Relaxed structures from a DFT study of the reaction Al(CH3)* → Al* + CH3* on Al/Rh-terminated RhAl(110) precovered with 15.8 Al per nm²

They can include metastable forms and reference structures, such as a clean host or a free molecule. Learned potentials proposed many of the starting structures, and made any amorphous part.

A slab (Al48Rh32), relaxed in rev-vdW-DF2 with the first 32 atoms held:
80
Lattice="10.3569 0 0 -3.4523 9.7646 0 0 0 25" pbc="T T F"
Rh 0.863 1.221 6
Al 3.452 1.221 6
Rh 6.042 1.221 6
Al 8.631 1.221 6
Al 0 3.662 6
Rh 2.589 3.662 6
Al 5.178 3.662 6
Rh 7.768 3.662 6
Rh -0.863 6.103 6
Al 1.726 6.103 6
Rh 4.315 6.103 6
Al 6.905 6.103 6
Al -1.726 8.544 6
Rh 0.863 8.544 6
Al 3.452 8.544 6
Rh 6.042 8.544 6
Al 0 0 8.114
Rh 2.589 0 8.114
Al 5.178 0 8.114
Rh 7.768 0 8.114
Rh -0.863 2.441 8.114
Al 1.726 2.441 8.114
Rh 4.315 2.441 8.114
Al 6.905 2.441 8.114
Al -1.726 4.882 8.114
Rh 0.863 4.882 8.114
Al 3.452 4.882 8.114
Rh 6.042 4.882 8.114
Rh -2.589 7.324 8.114
Al 0 7.324 8.114
Rh 2.589 7.324 8.114
Al 5.179 7.324 8.114
Rh 0.847 1.225 10.215
Al 3.45 1.218 10.217
Rh 6.059 1.216 10.21
Rh 2.587 3.662 10.188
Al 5.191 3.672 10.243
Rh 7.769 3.662 10.234
Rh -0.879 6.107 10.215
Al 1.724 6.1 10.217
Rh 4.332 6.098 10.209
Rh 0.861 8.545 10.188
Rh 6.042 8.545 10.234
Al 3.465 8.554 10.243
Al 8.631 1.221 10.287
Al -0.011 3.655 10.251
Al 6.905 6.103 10.287
Al -1.737 8.537 10.251
Rh 2.601 0.003 12.335
Al 10.342 0.026 12.328
Rh 4.307 2.438 12.308
Al 6.915 2.414 12.323
Al 1.731 2.456 12.307
Rh 0.875 4.885 12.336
Al 3.447 4.87 12.308
Al 8.616 4.908 12.329
Al 0.005 7.338 12.308
Rh 2.581 7.32 12.308
Al 5.189 7.296 12.322
Al 1.721 9.752 12.309
Rh -0.853 2.465 12.47
Rh 6.027 4.86 12.469
Rh -2.58 7.347 12.469
Rh 4.301 9.742 12.469
Al 3.422 1.278 14.436
Al 1.695 6.162 14.437
Al 5.364 3.087 14.575
Al -0.225 4.324 14.627
Al 3.638 7.969 14.573
Al -1.952 9.207 14.625
Al 6.315 0.645 14.821
Al 0.541 1.878 14.816
Al 2.544 3.72 14.844
Al 4.587 5.526 14.821
Al -1.185 6.76 14.815
Al 0.818 8.602 14.848
Al 8.992 0.021 14.893
Al 8.233 2.489 14.879
Al 7.265 4.902 14.892
Al 6.505 7.37 14.877
